Simulation summary

Ca2Cu4Si3P (P4mm), neutral Cu vacancy (next to 2 P and 2 Si), 30-atom cell
functional: r2SCAN
average DOS within approximately ±0.4 eV of the Fermi level: 0.271 states/eV per atom

monoclinic PbMnBr$_{4}$ (P2/m, monoclinic), isolated sheet, layer number N = 1
functional: r2SCAN+rVV10
electron affinity χ: 3.61 eV

(1 1 0)-oriented orthorhombic Nb$_{2}$RhAu$_{2}$ surface (Immm, orthorhombic), t$_{film}$ = 9.3 Å
functional: HSE06
calculated VBM–CBM gap: 0.00 eV

cesium hexabromouranate(IV) (Fm-3m, No. 225), neutral cesium-site vacancy, 36 atoms per supercell
functional: PBEsol
net magnetic moment of the simulation cell (spin only): 7 μB
largest single-site spin moment (m$_{max}$): 1.715 μB